DFT results

With r²SCAN, we obtain for kesterite-type Cu2ZnSnS4 a mean on site force constant (Cu) of 60 N/m, a mean on site force constant (Zn) of 104 N/m, a mean on site force constant (Sn) of 208 N/m and a mean on site force constant (S) of 147 N/m.